Simulation summary

Calculations on the (11-20) surface plane of ordered Y$_2$AgIn$_{0.5}$Ga$_{0.5}$ (#166) (12.8-Å-thick slab) with r²SCAN yield a surface energy of 1.08 J/m².

Calculations on the (001) surface plane of Hf$_2$Sb (#139) (4.7-Å-thick slab) with r²SCAN yield a surface energy of 2.37 J/m².

With HSE, we obtain for the (10-11) surface plane of Eu$_2$O$_2$S (#164) (5.9-Å-thick slab) (remark: doubtful: it includes the strain energy of another functional's geometry) a surface energy of 1.54 J/m².

Calculations on the (101) surface plane of CaV$_2$Ga$_4$ (#139) (8.1-Å-thick slab) with GGA-PBEsol yield a surface energy of 1.52 J/m².

With GGA-PBEsol, we obtain for the (110) surface plane of MgPt$_2$Al (#123) (10.2-Å-thick slab) a surface energy of 1.62 J/m².

With EAM (force field), we obtain for the (110) surface plane of WPt$_2$Cu (#123) (5.9-Å-thick slab) a surface energy of 2.26 J/m².

With r²SCAN+SOC, we obtain for the (110) surface plane of TaPd$_5$Zn$_4$ (#123) (8.0-Å-thick slab) (remark: doubtful: it includes the strain energy of another functional's geometry) a surface energy of 1.74 J/m².

Calculations on the (10-10) surface plane of Ti$_3$MoAl$_2$ (#164) (11.6-Å-thick slab) with MACE-MPA-0 (machine-learned potential) yield a surface energy of 1.98 J/m².